Simulation summary

[rev-vdW-DF2] adsorbate reaction BF* + H* ⟶ HF* + B* on the (100) surface of rhodium: B-F distance in the transition state (breaking bond) = 1.69 Å, F-H distance in the transition state (forming bond) = 1.10 Å, magnitude of the transition state's imaginary frequency (rigid slab) = 789 cm-1, net Bader charge on the adsorbate in the transition state = 0.28 e, zero-point correction to the forward barrier = -0.05 eV
[RPBE//rev-vdW-DF2] the reaction Al(N(CH3)2)3* → Al(N(CH3)2)2* + N(CH3)2* on Al/Ni-terminated NiAl(110) precovered with 2.4 dmap per nm², 1.64 nm² cell, dmap: 1-dimethylamino-2-propoxide (remark: the surface itself rearranges; the layer rearranges into a higher form than its reference, and a lower one may exist; the layer has a lower arrangement that the search missed; the reactant is unbound in this method, so this means little): activation barrier from the adsorbed reactant = 0.73 eV
[GGA-PBEsol] platinum monosilicide [Pnma, no. 62], C at a vacancy of Pt near Pt on Si's site (remark: not checked against measurements; the crystal distorts easily, so it may depend on the cell; may depend on the cell's size): formation energy relative to that of C on Si's site = -0.92 eV
[r2SCAN+rVV10//rev-vdW-DF2] the reaction SiIOCH(CH3)2* → SiOCH(CH3)2* + I* on Si-terminated C49-TiSi2(021) (axes a < c < b) (remark: not checked against measurements): reaction energy (each species adsorbed separately) = -0.79 eV
[rev-vdW-DF2] the reaction MoOCl4* → MoCl4* + O* on Mo/Si-terminated tetragonal MoSi2(110) (remark: this method puts whole depositions too far uphill): reaction energy (each species adsorbed separately) = -0.81 eV
[r2SCAN ΔSCF on HSE06 geometries] Al2O3/cation-terminated In0.5Ga0.5As(001), O atom (bonded to 3 Al at 1.72 to 1.88 Å; 3.5 Å from the defect's centre; 2.8 Å into the amorphous Al2O3 from the interface) at a Ga dangling bond (backed by two As and one O) with added F (charge 0; at the interface) in a stack (remark: atoms' shifts narrowly missed their lab check; one small model of the interface; the alloy is an ordered stand-in): core-level O 1s binding-energy shift (relative to the same atom without the defect) = -0.25 eV
[GGA-PBEsol] single C atom adsorbed on Zn(0001) (remark: the same calculation in r2SCAN+rVV10 missed its lab check on barriers; the adatom is partly embedded, or the surface buckles under it): hopping diffusion barrier in the easiest direction = 0.475 eV
[HSE06 (partly with r2SCAN force constants) + T-matrix] cubic zinc telluride, C-on-Te substitution (C_{Te}), in the q = -2 charge state (remark: not checked against measurements; the defect's scattering is probably a little low; a charged defect's resonance can depend on the cell's size): lowest resonant phonon-scattering frequency (sharp or broad, from the scattering phase shifts) = 2.4 THz
[HSE06 ΔSCF on r2SCAN+rVV10 geometries] hydroxylated monoclinic HfO2(-111), with 2.3 terminal OH and 2.3 bridging OH per nm², Cl atom (in Cl2OV; bonded to V) of the adsorbed product of the step O-H* + VOCl3 → O-VOCl2* + HCl, coverage 0.76 per nm² (remark: its lab check passed, but had no case like this; the product may have lower forms): core-level Cl 2p3/2 binding energy (from the vacuum level of the adsorbate-free surface, calibrated to one measured line) = 203.56 eV
[harmonic transition-state theory on optB88-vdW//rev-vdW-DF2] acac* + CH3OH* → Hacac* + CH3O* on Ir(100), Hacac: acetylacetone (enol), acac: acetylacetonate (remark: the same calculation in rev-vdW-DF2 missed its lab check on barriers; close to its periodic image, so may depend on the cell's size): log10 of the forward rate constant in s⁻¹ (200 °C, per site at unit coverages) = 7.8, log10 of the forward rate constant in s⁻¹ (300 °C, per site at unit coverages) = 8.4, log10 of the forward rate constant in s⁻¹ (400 °C, per site at unit coverages) = 8.9, log10 of the backward rate constant in s⁻¹ (300 °C, per site at unit coverages) = 6.7
[LAK on r2SCAN geometries] amorphous multicomponent oxide with In, Ga and Zn cations in a mole ratio of 1:3:2, Ga atom (bonded to 4 O; to 5 O without the defect; 2.34 Å from the defect) at an O vacancy (charge +2; the missing O was bonded to 3 Ga and 1 Zn; nearest metals Ga at 2.1 Å, Ga at 2.3 Å, Ga at 2.3 Å, Zn at 2.4 Å and Ga at 3.0 Å) (remark: such values missed their lab check; a learned potential made the glass; the sign means little, as η is near 1): quadrupole coupling C_Q of ⁷¹Ga = 18.3 MHz
[PBEsol on r2SCAN geometries] molybdenum hemicarbide [Pbcn, no. 60], Bi diffusion via vacancies, substituting for Mo, with an Mo vacancy partner, cell setting a < c < b (remark: not checked against measurements; activation energies built on it missed their lab check): migration barrier (along [001]) = 4.90 eV, upper bound on the migration barrier (in all three dimensions) = 5.09 eV, top of the highest hop in which the guest moves (above the lowest guest-vacancy pair) = 4.53 eV
[r2SCAN with semicore states] amorphous multicomponent oxide with In, Ga and Zn cations in a mole ratio of 10:1:1, O atom (bonded to 3 In at 2.07 to 2.13 Å), pristine structure from quench run 7 (remark: such values missed their lab check; a learned potential made the glass): quadrupole coupling C_Q of ¹⁷O = 3.22 MHz
[r²SCAN] titanium [P6_3/mmc, no. 194], freestanding 0.61-nm-diameter nanowire oriented along the [2-1-10] direction, 5 atoms per period (remark: partly reconstructed from the ideal cut; magnetic here, unlike the bulk, perhaps spuriously; a lower magnetic state may have been missed): density of states at the Fermi level = 0.682 states/(eV atom)
[PBEsol on r2SCAN geometries] zirconium [P6_3/mmc, no. 194], Ga diffusion via vacancies, occupying the Zr lattice site, associated with a missing Zr atom (remark: not checked against measurements): migration barrier (within the (001) plane) = 0.96 eV, upper bound on the migration barrier (in all three dimensions) = 1.06 eV, top of the highest hop in which the guest moves (above the lowest guest-vacancy pair) = 0.96 eV, solute-vacancy binding energy (positive if they attract) = 0.03 eV
[r2SCAN molecular dynamics] initially bare Cu(110), then modified (added S: 8.4 per nm²), recoil ejection of S from the surface, kick along the outward normal to the S atom, which has 4 S-Cu bonds to the surface and is outermost, 0.72 nm² cell at 0 K, one trajectory after a recoil of 6.292 eV: kinetic energy of the S along the normal (at 96.49 fs) = 0.52 eV, kinetic energy of the S along the normal (at 133.91 fs) = 0.27 eV
[r²SCAN] AlAs (F-43m) with Te on 3.12% of the As sites (6.8×10²⁰ cm⁻³), periodic array of neutral dopants, at the undoped r2SCAN lattice, no spin-orbit coupling (remark: the same calculation in HSE06 missed its lab check): Fermi level above the valence band edge = 2.121 eV, optical effective mass of the electrons = 0.407 m_e, unscreened plasma energy = 1.52 eV
[harmonic transition-state theory on r2SCAN+rVV10//rev-vdW-DF2] reaction Si3H8* → SiH3SiHSiH3* + H* on Si-terminated MnP-type RhSi(011) (axes b < a < c) precovered with 12.6 Si per nm², periodic surface cell of 1.58 square nanometres (remark: the same calculation in rev-vdW-DF2 missed its lab check on clean surfaces' barriers; the search may have missed a lower arrangement of the layer): log10 of the forward rate constant in s⁻¹ (200 °C) = 10.5, log10 of the forward rate constant in s⁻¹ (300 °C) = 10.7, log10 of the forward rate constant in s⁻¹ (400 °C) = 10.9, log10 of the backward rate constant in s⁻¹ (300 °C, per site at unit coverages) = 2.2, log10 of the reaction probability per collision from the gas (300 °C) = -1.2
[RPBE on r2SCAN geometries] Li_i in amorphous Ru37Ta37N26, starting positions at the largest voids, after relaxation, mean over sites (remark: the same calculation in r2SCAN missed its lab check; a learned potential made the glass; single hops understate the barrier to diffusion): barrier of the easiest single hop = 0.81 eV, solution energy at the easiest hop's saddle (against bulk Li) = 0.70 eV
[r²SCAN] amorphous Ga-Zn-O with Ga:Zn = 1:1, Ga atom (bonded to 4 O; 3.67 Å from the defect) at interstitial H (charge +1; as a hydroxyl; nearest metals Zn at 2.2 Å, Ga at 2.3 Å, Zn at 2.4 Å, Zn at 2.6 Å and Ga at 2.6 Å) (remark: such values missed their lab check; a learned potential made the glass; the sign means little, as η is near 1): quadrupole coupling C_Q of ⁷¹Ga = -12.6 MHz, field-gradient asymmetry η = 0.91
[HSE06 on r2SCAN geometries] amorphous Ga-Zn oxide (Ga:Zn = 2:1), O atom (bonded to 2 Ga and 1 Zn; 3.22 Å from the defect) at interstitial H (charge +1; as a hydroxyl; nearest metals Ga at 2.3 Å, Zn at 2.5 Å, Zn at 2.5 Å, Ga at 2.9 Å and Ga at 3.1 Å) (remark: such values missed their lab check; a learned potential made the glass): quadrupole coupling C_Q of ¹⁷O = 5.88 MHz
[PBEsol on HSE06 geometries] quartz (silicon(IV) oxide) [P3_221, no. 154], Ge-Cu pair (Ge_{Si}–Cu_{i}), charge +2, spin 1/2, about C1 symmetry, nucleus: O with 2 Si at 1.65 to 1.67 Å and 1 Cu at 2.24 Å, 2.24 Å from the atom with the most spin: isotropic ¹⁷O hyperfine coupling a = -19.9 MHz, axial ¹⁷O hyperfine coupling b (A∥ = a + 2b) = -9.61 MHz, net spin on the atom (in its Voronoi cell) = 0.054 electrons
[PBEsol (partly with r2SCAN force constants) + T-matrix and Boltzmann transport] cubic diindium trioxide, Se-on-O substitution (Se_{O}), 1E20 defects/cm3 of charge +4, Se shifted off its lattice site (interstitial-like, adjacent vacancy), no phonon scattering by carriers, single-mode RTA, 300 K (remark: the same calculation in r2SCAN missed its lab check on dopants that give free carriers; the defect's scattering is probably a little low): phonon frequency (below which 50% of the heat is carried) = 1.1 THz, phonon mean free path (below which 50% of the heat is carried) = 130 nm
[RPBE//r2SCAN+rVV10] a-ZrF4, reaction ZrH3* + F* → Zr vacancy + ZrH3F(g) at a top Zr atom (originally bonded to 6 F), in-plane supercell area: 1.39 nm2 (remark: not checked against measurements; one site of one small amorphous model): desorption energy of the etch product = 2.51 eV